DFT results

We ran HSE on a defect pair of an Y vacancy and a F-on-O substitution in cubic Y2O3 in Ia-3, cubic (charge -1, spin 1/2, on the Y site with 6 O at a mean 2.28 Å, about C1 symmetry, nucleus: O with 4 Y at 2.26 to 2.32 Å, 2.79 Å from the atom with the most spin) (remark: this charge is never the stable one) and found that its isotropic ¹⁷O HFCC is -6.39 MHz, its electron–nuclear dipolar coupling constant T for ¹⁷O (A∥ = A_iso + 2T) is -7.39 MHz, its ¹⁷O C_Q is -1.27 MHz, its EFG asymmetry parameter η is 0.24, its spin density integrated over the atom's Voronoi cell is 0.041 electrons and its l = 0 projected spin population in the atom's PAW sphere is 0.001 electrons.
When a defect pair of an Al vacancy and a Ga-on-Al substitution in alpha-Al2O3 (charge -1, spin 1, about C1 symmetry, nucleus: O with 3 Al at 1.87 to 1.99 Å, with the most spin) is calculated with PBEsol on HSE06 geometries, the isotropic ¹⁷O HFCC is -12.6 MHz, the electron–nuclear dipolar coupling constant T for ¹⁷O (A∥ = A_iso + 2T) is -42.4 MHz, the ¹⁷O C_Q is -7.65 MHz and the spin density integrated over the atom's Voronoi cell is 0.555 electrons.